Simulation summary

1. RhNa2 (space group Fm-3m): WC+SOC density of states within about 0.2 eV of the Fermi level 2.034 states/eV per atom, mean Fermi velocity 1.015 10⁵ m/s, largest spin moment on one atom 0.591 μB
2. PdRuP (space group F-43m): SOGGA density of states within about 0.2 eV of the Fermi level 0.379 states/eV per atom, mean Fermi velocity 7.410 10⁵ m/s, shear modulus (Hill average) 97.34 GPa, Young's modulus (Hill average) 258.0 GPa, elastic constant C11 483.9 GPa, elastic constant C12 127.0 GPa
3. ordered Sn0.25Ge0.75 (space group R3m), biaxial ε∥ = +1%, (0001) plane: optB88-vdW density of states within about 0.2 eV of the Fermi level 0.075 states/eV per atom
4. Ni2HfSi2 (space group I4/mmm): optB86b-vdW density of states within about 0.2 eV of the Fermi level 0.522 states/eV per atom
5. LiAgSrGe2 (space group I-4m2): hybrid DFT (HSE06) density of states within about 0.2 eV of the Fermi level 0.290 states/eV per atom
6. Mo5Ti3 (space group C2): DFT (r2SCAN) density of states within about 0.2 eV of the Fermi level 0.890 states/eV per atom
7. Al4Ag (space group P-6m2): rSCAN density of states within about 0.2 eV of the Fermi level 0.366 states/eV per atom
8. NiV (space group P21/m): OFR2 density of states within about 0.2 eV of the Fermi level 1.212 states/eV per atom, mean Fermi velocity 2.506 10⁵ m/s
9. RhV (space group Cmmm), biaxial ε∥ = +1.5%, (100) plane: MS2 density of states within about 0.2 eV of the Fermi level 0.508 states/eV per atom, mean Fermi velocity 3.232 10⁵ m/s
10. W3Ti (space group Immm): hybrid DFT (HSE06) density of states within about 0.2 eV of the Fermi level 0.579 states/eV per atom, mean Fermi velocity 5.136 10⁵ m/s
11. Ni4RhTa (space group F-43m), biaxial ε∥ = -0.75%, (001) plane: DFT (PBEsol) density of states within about 0.2 eV of the Fermi level 1.108 states/eV per atom, energy relative to the unstrained cell 1.870 meV/atom, mean in-plane stress, positive in tension -3.489 GPa
12. Sc2CAs (space group P63/mmc): LAK density of states within about 0.2 eV of the Fermi level 0.224 states/eV per atom